Calculations on Ir10 Nb1 Zr1 (C2/m, no. 12) with BLYP yield an energy of formation of -0.4 eV/atom.
With HSE06, we obtain for Ti4FeNi (P4/mmm) (remark: doubtful: it includes the strain energy of another functional's geometry) an energy of formation of -0.1 eV/atom.
Calculations on Bi1 In1 Mg2 (Pmmn, no. 59) with LDA (remark: doubtful: it includes the strain energy of another functional's geometry) yield an energy of formation of -0.1 eV/atom.
Calculations on Sn4SeS3Te4 (Cm) with r2SCAN (remark: doubtful: it includes the strain energy of another functional's geometry) yield an energy of formation of -0.3 eV/atom.
With rVV10, we obtain for Br5 I1 Ir2 (P1, no. 1) an energy of formation of -0.6 eV/atom.
With PET-OMAD-S (machine-learned potential), we obtain for SrPt2ZnGe (I-4m2) an energy of formation of -0.7 eV/atom.
Calculations on As4 La5 Sb1 (C2/m, no. 12) with PBEsol yield an energy of formation of -1.5 eV/atom.
Calculations on Au1 Ca5 Zn4 (P4/mmm, no. 123) with HSE06 (remark: doubtful: it includes the strain energy of another functional's geometry) yield an energy of formation of -0.3 eV/atom.